Calculated properties

PBEsol+D3(BJ) run on BiS6Sb3 (P21/m) (remark: doubtful: it includes the strain energy of another functional's geometry) finished: E_f = -0.4 eV/atom
optB88-vdW run on Y2In2SeS5 (Cm) finished: effective mass of electrons = 0.19 mₑ